DFT results

We ran r²SCAN+rVV10//rev-vdW-DF2 on atomic Cl adsorbed on Ni/Si-terminated NiSi(111) precovered with 1.9 dmap per nm² (1.54 nm² cell, dmap: 1-dimethylamino-2-propoxide) (remark: the same calculation in rev-vdW-DF2 missed its lab check on clean surfaces; the layer has a lower arrangement that the search missed; the clean surface's cell may differ in width) and found that its change in adsorption energy relative to the clean surface (positive = weaker binding) is -0.04 eV.
When an O atom (bonded to 2 Ga and 1 Zn; 3.07 Å from the defect) (the lower in coupling of 2 such) at an O vacancy holding one H (charge +1; as H on metal; the missing O was bonded to 2 Ga and 1 Zn; nearest metals Ga at 1.7 Å, Zn at 2.1 Å, Ga at 2.4 Å, Zn at 3.5 Å and Zn at 3.6 Å) in amorphous In-Ga-Zn oxide (In:Ga:Zn = 1:1:2) is calculated with HSE06 on r²SCAN geometries (remark: such values missed their lab check; a learned potential made the glass), the C_Q (e²qQ/h) of ¹⁷O is 5.18 MHz.
We ran HSE06 (partly with r²SCAN force constants) + T-matrix and Boltzmann transport on a copper interstitial in monoclinic HfO2 (defect charge +1, conc. 1E20 cm-3, w/o free-carrier scattering, directional avg.) (remark: the same calculation in r2SCAN missed its lab check on dopants that give free carriers; the defect's scattering is probably a little low; the host's anharmonic force constants fit less well than usual; rough, as an atom is too loosely held to be harmonic) and found that its phonon thermal conductivity at room temperature including only the defect's force-constant perturbation and not its mass is 11.2 W/(m K).
We ran HSE06//r²SCAN+rVV10 on the reaction HBr(g) → Br(surface) + 1/2 H2(g) on Br-adsorbed GaAs(110) (θ = 8.9 Br/nm², initially adsorbate-free surface) (surface area of 1.35 nm² per cell) (remark: r2SCAN+rVV10 missed its lab check on metals; a rebuilt layer, which a real surface needn't reach) and found that its cumulative average reaction energy up to this coverage, starting from zero is -0.75 eV.
We ran r²SCAN+rVV10 on C2H6 on GaN(0001) with the top Ga atoms 75% NH2- and 25% NH3-covered (not dissociated, surface concentration 0.95E14 cm-2) (remark: the slab has an unscreened polarization field) and found that its deformation energy of the surface is 0.00 eV, its molecular deformation energy on adsorption is 0.00 eV, its interaction energy of the strained adsorbate and surface in the distortion/interaction analysis is -0.21 eV and its nonlocal dispersion contribution to the adsorption energy is -0.14 eV.
We ran detailed balance with unit sticking on r²SCAN+rVV10//rev-vdW-DF2 on Al(CH3)I2 adsorbed on Al/Cu-terminated η2-CuAl(001) (axes b < c < a) (remark: the same calculation in rev-vdW-DF2 missed its lab check on binding energies) and found that its log₁₀ of the desorption rate coefficient in s⁻¹ at 200 °C is -7.1, its log₁₀ of the desorption rate coefficient in s⁻¹ at 300 °C is -2.8 and its log₁₀ of the desorption rate coefficient in s⁻¹ at 400 °C is 0.1.
When Au(C3H4N2)(OH)(aq) + C3H3N2⁻ = Au(C3H3N2)2⁻ + H2O (ligand, in any protonation state: pyrazole) is calculated with ωB97M-V/SMD//B3LYP-D4 with no outer waters (remark: this method missed its lab check; the method's mean absolute error on like measurements is 9.3 log units), the log10 K_assoc at T = 25 °C is 13.0 and the standard Gibbs free energy of reaction at 25 °C is -74.5 kJ mol⁻¹.
When an O atom (of a hydroxyl; neighbours Zn at 1.97 Å (which has 4 O), Zn at 2.06 Å (3 O), Zn at 2.36 Å (5 O); H at 0.984 Å; 0.98 Å from the defect) at interstitial H (charge -1; as a hydroxyl; nearest metals Zn at 2.5 Å, Zn at 2.6 Å, Zn at 2.7 Å, Zn at 2.8 Å and Zn at 2.9 Å) in amorphous Ga-Zn oxide (Ga:Zn = 1:5) is calculated with HSE06 ΔSCF on r²SCAN geometries (remark: a learned potential made the glass; metals trap two of the electrons, and in HSE06 such forms are almost never as stable as charge +1; includes a lasting rearrangement of the glass; without the cell's charged background, about 0.2 eV higher per unit of positive charge), the XPS chemical shift ΔEb of the O 1s level relative to its mean in the defect-free film is 0.88 eV.
When scandium incorporated on the lanthanum sublattice in hexagonal La2O3 (charge +1, spin 1/2, about Cs symmetry, nucleus: La with 7 O at 2.30 to 2.74 Å, 2.74 Å from the atom with the most spin) is calculated with PBEsol on HSE06 geometries, the Voronoi atomic spin population ρ is 0.007 electrons.
We ran DFT-r2SCAN on a Ga atom (bonded to 5 O at 1.82 to 2.31 Å) in non-crystalline In-Ga oxide of metal composition In:Ga = 1:2 (sample 3, generated by quenching, no defect introduced) (remark: such values missed their lab check; a learned potential made the glass) and found that its C_Q (e²qQ/h) of ⁷¹Ga is -28.8 MHz and its asymmetry parameter η of the electric field gradient tensor is 0.32.
We ran DFT-r2SCAN on an O atom (bonded to 1 In and 2 Zn; 3.06 Å from the defect) at interstitial H (charge -1; as H on metal; nearest metals Ga at 1.6 Å, Zn at 1.8 Å, In at 2.5 Å, Zn at 2.7 Å and Ga at 3.1 Å) in amorphous phase of In-Ga-Zn-O with 4:1:1 cation stoichiometry (remark: not checked against measurements; a learned potential made the glass; usually not the lowest form at this charge; includes a lasting rearrangement of the glass; without the cell's charged background, about 0.2 eV higher per unit of positive charge; with the core hole its sign may differ) and found that its initial-state O 1s binding energy relative to the average for oxygen in the defect-free film is -0.52 eV and its initial-state oxygen 1s core-electron binding energy minus that of the same atom without the defect is 0.12 eV.
We ran ωB97M-V/SMD//B3LYP-D4 on the aqueous cleavage of the Ti-O bond of Ti(OH)2F-OTi(OH)3 (a cluster model of TiO2) by water (3 further explicit waters, in pure water, hydrolysis) (remark: this method missed its lab check; includes the metal's uptake of water; the metal may hold too few waters; forms with a further bridge, which can be much lower, were left out) and found that its electronic energy of the entrance-channel complex relative to the separated-reactant asymptote is -84.7 kJ mol⁻¹, its relative electronic energy of the Ti–O cleavage transition state (separated reactants as zero) is -44.2 kJ mol⁻¹ and its ΔEel(separated reactants → product complex) is -43.0 kJ mol⁻¹.